crystal	symmetry	system	method	result
sodium lead antimonide NaPbSb	F-43m	-	WC	formation energy -0.15 eV/atom
Pb5HgSe4Te2	P-6m2	-	DFT-r2SCAN	density 6.719 g/cm³; mean distance to the nearest neighbour 2.974 Å; lattice constant a 5.288 Å; lattice constant c 18.44 Å; mean distance from the Pb site to its 4 nearest neighbours 3.039 Å
ordered Ge0.125Si0.875	P-4m2	uniaxial [001] strain of -3%	DFT-HSE06	computed band gap 0.67 eV
Ti2Ta5Hf	I4/mmm	-	TM	density of states within about 0.2 eV of the Fermi level 1.734 states/eV per atom